Task: estimate the HISS result for interstitial H near the interface of HfO2 on GaAs(110) (1.7 Å into the amorphous HfO2 from interface 2, the lower (110) face of GaAs against HfO2, bonded to 1 O at charge +1, bonded to 1 Ga + 1 Hf at charge -1) (remark: one site in one model; shallow levels aren't counted; its depth differs with its charge).
Answer: equilibrium trap charge state with the Fermi level at E$_{v}$ of GaAs 1 e and q (E$_{F}$ at GaAs CBM) -1 e